DFT results

| Formula | System | Functional | Remark | Result |
|---|---|---|---|---|
| gas-phase reaction HfCp(OEt)3 → HfCp(OEt)2 + OEt | - | a collision-limit estimate on CCSD(T)//PBE0-D3(BJ) | not checked against measurements | upper bound on log10(k∞/s⁻¹) at 200 °C -32.7; upper bound on log10(k∞/s⁻¹) at 300 °C -23.4; upper bound on log10(k∞/s⁻¹) at 400 °C -16.9 |
| gas-phase reaction Ta(NMe2) → Ta + NMe2 | - | a collision-limit estimate on r2SCAN-D4//PBE0-D3(BJ) | not checked against measurements; spin-orbit coupling is treated only roughly | upper bound on log10(k∞/s⁻¹) at 200 °C -18.8; upper bound on log10(k∞/s⁻¹) at 300 °C -12.7; upper bound on log10(k∞/s⁻¹) at 400 °C -8.4 |
| gas-phase reaction ZnCl(NEtMe) → ZnCl + NEtMe | - | a collision-limit estimate on PBE0-D3(BJ) | not checked against measurements | upper bound on log10(k∞/s⁻¹) at 200 °C -10.9; upper bound on log10(k∞/s⁻¹) at 300 °C -5.7; upper bound on log10(k∞/s⁻¹) at 400 °C -2.1 |
| gas-phase reaction [GaF3]2 → 2 GaF3 | - | a collision-limit estimate on CCSD(T)//PBE0-D3(BJ) | not checked against measurements | upper bound on log10(k∞/s⁻¹) at 200 °C -0.9; upper bound on log10(k∞/s⁻¹) at 300 °C 2.4; upper bound on log10(k∞/s⁻¹) at 400 °C 4.7 |
| gas-phase reaction Mo(acac)3 → Mo(acac)2 + acac | acac: acetylacetonato | a collision-limit estimate on PBE0-D3(BJ) | not checked against measurements | upper bound on log10(k∞/s⁻¹) at 200 °C -20.9; upper bound on log10(k∞/s⁻¹) at 300 °C -13.5; upper bound on log10(k∞/s⁻¹) at 400 °C -8.3 |
| gas-phase reaction Hf(iPr)(OMe)3 → Hf(OMe)3 + iPr | - | a collision-limit estimate on r2SCAN-D4//PBE0-D3(BJ) | not checked against measurements | upper bound on log10(k∞/s⁻¹) at 200 °C -6.7; upper bound on log10(k∞/s⁻¹) at 300 °C -1.8; upper bound on log10(k∞/s⁻¹) at 400 °C 1.6 |
| the gas-phase reaction [ZrCl4]2 → 2 ZrCl4 | - | a collision-limit estimate on r2SCAN-D4//PBE0-D3(BJ) | not checked against measurements; at the collision or kT/h limit | upper bound on log10(k∞/s⁻¹) at 200 °C 13.0 |
| gas-phase reaction SnH3(NHMe) → SnH3 + NHMe | - | a collision-limit estimate on ωB97M(2)//PBE0-D3(BJ) | not checked against measurements | upper bound on log10(k∞/s⁻¹) at 200 °C -13.1; upper bound on log10(k∞/s⁻¹) at 300 °C -7.7; upper bound on log10(k∞/s⁻¹) at 400 °C -3.9 |
| gas-phase reaction Si(NMe2)2(OH)2 → Si(NMe2)2(OH) + OH | - | a collision-limit estimate on ωB97M-V//PBE0-D3(BJ) | not checked against measurements | upper bound on log10(k∞/s⁻¹) at 200 °C -44.0; upper bound on log10(k∞/s⁻¹) at 300 °C -33.1; upper bound on log10(k∞/s⁻¹) at 400 °C -25.4 |
| the gas-phase reaction Sn(NMe2)2 → Sn(NMe2) + NMe2 | - | a collision-limit estimate on CCSD(T)//PBE0-D3(BJ) | not checked against measurements | upper bound on log10(k∞/s⁻¹) at 200 °C -8.4; upper bound on log10(k∞/s⁻¹) at 300 °C -3.6; upper bound on log10(k∞/s⁻¹) at 400 °C -0.2 |
| gas-phase reaction TiH3 → TiH2 + H | - | a collision-limit estimate on CCSD(T)//PBE0-D3(BJ) | not checked against measurements | upper bound on log10(k∞/s⁻¹) at 200 °C -12.6; upper bound on log10(k∞/s⁻¹) at 300 °C -7.5; upper bound on log10(k∞/s⁻¹) at 400 °C -4.0 |
| gas-phase reaction PH2(NHtBu) → PH2 + NHtBu | - | a collision-limit estimate on PBE0-D3(BJ) | not checked against measurements | upper bound on log10(k∞/s⁻¹) at 200 °C -13.2; upper bound on log10(k∞/s⁻¹) at 300 °C -7.6; upper bound on log10(k∞/s⁻¹) at 400 °C -3.6 |